Computed values

At the HSE level, CoAuNa2O4 in Cm, #8 shows a calculated band-gap energy of 3.71 eV.
At the WC level, chromium mononitride in P-6m2, #187 (on the lattice of MoN) shows a net magnetic moment μ of 0.35 μ_B/atom.
According to GGA-PBEsol, Al4InP4N in R3m, #160 has a Hill shear modulus of 30.46 GPa, a Young's modulus E in the Hill approximation of 82.05 GPa, a single-crystal elastic constant C11 of 120.1 GPa, a single-crystal elastic constant C12 of 80.99 GPa, a single-crystal elastic constant C13 of 54.11 GPa and a single-crystal elastic constant C33 of 188.5 GPa.
According to WC, Pt4Mo in I4/m, #87 has a N(E) within ~0.2 eV of EF of 0.927 states/eV per atom.
At the r²SCAN+rVV10 level, SnGe3Se3Te in Pm, #6 (-2.4% biaxial strain in the (001) plane, other dimensions held) shows a wavenumber of the lowest-lying optical phonon at the Brillouin zone centre (negative if imaginary) of 35.25 1/cm.
At the HSE level, C15 Co2Ti shows an E_f of 0.28 eV per atom.
At the rVV10 level, NiC2N2SeS in Cm, #8 (+1.5% uniaxial strain along [010]) shows a net magnetic moment μ of 0.29 μ_B/atom.
At the r²SCAN level, GaAgSe2O8 in C2/m, #12 shows a me* of 0.42 m_0.
According to PBEsol+DMFT, TaNbAsSb in Imm2 has a highest long-lived on-site d-electron moment in the paramagnetic (PM) phase of 0.000 μB, a highest instantaneous on-site magnetic moment of the d electrons of 1.751 μB and a mass enhancement m*/m of 1.056.
At the r²SCAN level, Ca2GeSi in Amm2, #38 shows a λe-ph of 0.253 and an electron mean free path (EMFP) at room temperature of 9.128 nm.
According to GGA-PBEsol, NiPtAg2O4 in P2/m (-1.5% uniaxial strain along [010]) has a wavenumber of the lowest-lying optical phonon at the Brillouin zone centre (negative if imaginary) of 11.96 1/cm.
According to GGA-PBEsol, omega-niobium metal in P6/mmm, #191 (-1.5% uniaxial strain along [1-100]) has a N(E) within ~0.2 eV of EF of 0.925 states/eV per atom, an average vF of 4.474 10⁵ m/s, an elastic strain energy of 2.044 meV atom⁻¹ and a uniaxial stress (+ tensile, − compressive) of -2.578 GPa.
According to HSE, magnesium orthosilicate in Cmc21, #36 has an E_f of -2.72 eV per atom. Experiment gives Mg2SiO4 (Pnma) a formation enthalpy of -512.6 kcal/mol (298 K).
According to GGA-PBEsol, VLiNa2S2Se2 in P2, #3 has an average high-frequency dielectric constant of 2.822 and a directionally averaged long-wavelength refractive index of 1.680.
According to optPBE-vdW, Al3GaAs2PSb in Cm, #8 has a cell volume per atom of 24.6 A^3/atom.
According to HSE12, GaFeMn2 in F-43m, #216 (-3% biaxial strain in the (001) plane, other dimensions held) (remark: doubtful) has an elastic strain energy of 18.72 meV atom⁻¹ and an average in-plane stress (tensile positive) of -6.709 GPa.